Computed values

Q: What does RPBE give for Zn_2/O-TiN(111) (full O layer on the next N sites) (putative global minimum, unreacted with the surface) (remark: the same calculation in r2SCAN+rVV10 missed its lab check; an idealized termination)?
A: The binding energy per atom against isolated adatoms (positive if bound) is 0.02 eV, the energy to detach one atom as an isolated adatom is 0.03 eV, the energy per atom relative to the bulk metal is 0.71 eV and the binding energy per atom against free atoms (positive if bound) is 0.03 eV.

Q: What does rev-vdW-DF2 with HSE06 band edges give for an interstitial platinum atom in ferroelectric LN (chemical potentials referenced to the elemental phases) (remark: a lower state may be missing; an unsure finite-size correction; the guest may have taken a host atom's site; not checked against measurements)?
A: The formation energy with Fermi level in mid gap is 1.78 eV and the most stable charge with Fermi level in mid gap is 4 e.